Computed values

formula, symmetry, case, theory, remark, result
Ge atom dissolved interstitially in amorphous Ta2O5, -, Fermi level at the middle of the band gap, DD-PBE0 on r2SCAN geometries, not checked against measurements; a learned potential made the glass, energetically favoured charge state 4 e
"vacancy on an As site with O incorporated, near the interface of Al2O3 on GaAs(001) with As termination", -, "top interface Al2O3/GaAs(001) with As termination, no. 1, 0.7 Å on the GaAs side", TASK, one site in one model; shallow levels aren't counted, charge state with minimum formation energy at the GaAs VBM 1 e; stable charge state at the CBM of GaAs -1 e
alpha-AlF3, -, Ca_Al defect, DD-RSH-CAM, the host's gap may be too wide; this method missed its lab check, (0/1−) acceptor level above the valence band 4.55 eV; (0/1−) acceptor level below the conduction band 10.97 eV
amorphous InGaZnO_x (In/Ga/Zn molar ratio 10/1/1), -, "In atom (with a share of the trapped electrons; neighbours O at 2.15, 2.20, 2.28 and 2.33 Å; nearest metal Ga at 2.78 Å; 1.67 Å from the defect) at an O vacancy (charge 0; the missing O was bonded to 2 In and 1 Ga; nearest metals In at 1.7 Å, Ga at 1.8 Å, In at 2.6 Å, Zn at 3.7 Å and Ga at 3.8 Å)", r²SCAN, not checked against measurements; a learned potential made the glass; with the core hole its sign may differ, initial-state ΔBE(In 1s) vs. the In mean in the defect-free film 0.80 eV; initial-state In 1s core-level binding energy shift relative to the same atom in the defect-free structure 0.62 eV
F-terminated Si(100)-(2×1) (one F per dimer atom), -, "O atom (in CH2O2; bonded to C, and to Si of the surface) of reacted HCOOH (inserted into a surface Si-Si bond), surface concentration Γ = 0.85 nm⁻²", PBEsol ΔSCF on r2SCAN+rVV10 geometries, other products may be lower, binding energy Eb of the oxygen 1s level with respect to the vacuum level of the surface without adsorbates (calibrated to one measured line) 538.21 eV
amorphous InGaZnO_x (In/Ga/Zn molar ratio 1/2/1), -, "Ga atom (with a share of the trapped electrons; neighbours O at 1.84, 1.91 and 2.02 Å; nearest metal Ga at 2.43 Å; 2.09 Å from the defect) at an O vacancy holding one H (charge -1; as H on metal; the missing O was bonded to 2 Ga and 1 Zn; nearest metals Ga at 1.4 Å, Ga at 2.1 Å, Zn at 2.6 Å, Ga at 2.9 Å and Ga at 3.1 Å)", r²SCAN, "such values missed their lab check; a learned potential made the glass; it may ionize in a larger cell; metals trap two of the electrons, and in HSE06 such forms are almost never as stable as charge +1; the sign means little, as η is near 1", ⁷¹Ga QCC (C_Q) -25.9 MHz; ηQ 0.90
HCOOH on clean β-Si3N4(0001), -, "coverage 0.67 × 10¹⁴ cm⁻², molecular state", rev-vdW-DF2//r2SCAN+rVV10, "not checked against measurements; the surface is metastable, as it has a lower form; at best metastable, as a reacted form is lower in r2SCAN+rVV10", adsorption energy (negative if bound) -2.55 eV
the product complex of the gas-phase ligand exchange AlH(CH3)2 + Al(N(CH3)2)3 → Al(N(CH3)2)(CH3)2 + AlH(N(CH3)2)2, -, singlet, PW6B95-D3(BJ)//ωB97X-D3(BJ), not checked against measurements, enthalpy relative to the separated reactants at 298 K -242.7 kJ/mol
"gallium zinc oxide (amorphous, 2 Ga per 1 Zn)", -, "Zn atom (bonded to 4 O at 1.91 to 2.01 Å), no defects, quench #6", r2SCAN with semicore states, such values missed their lab check; a learned potential made the glass, ⁶⁷Zn C_Q -13.6 MHz
molybdenum phosphide (MoP), #187, F trapped at a vacancy of Mo, PBEsol on rescaled r2SCAN geometries, not checked against measurements, common logarithm of the vacancy content per matrix atom that puts half of the F in F–vacancy complexes at 100 °C -30.5; common logarithm of the vacancy content per matrix atom that puts half of the F in F–vacancy complexes at 400 °C -17.4; common logarithm of the vacancy content per matrix atom that puts half of the F in F–vacancy complexes at 800 °C -11.3
"Ru(0001), with a quarter layer of O in hcp hollows (2×2)", -, "surface Ru atom (bonded to 9 Ru, and to F of the adsorbate; 1.2 Å below the adsorbate-free surface's top heavy atom) beside intact adsorbed CF2, coverage 0.99 per nm²", r2SCAN+rVV10, "at best metastable, as a reacted form is lower", Ru-Ru bond length (min) 2.55 Å; largest bond length d(Ru–Ru) 2.72 Å; d(Ru–F_ads) 2.40 Å
monoclinic HfO2, -, "Si_Hf–Si_Hf complex, in the q = -2 charge state", r²SCAN, -, Bader effective charge of an individual Hf atom at a distance of 4.3 Å from the defect center 2.63 e; Bader effective charge of an individual O atom at a distance of 4.3 Å from the defect center -1.32 e; Bader effective charge of an individual O atom at a distance of 4.4 Å from the defect center -1.30 e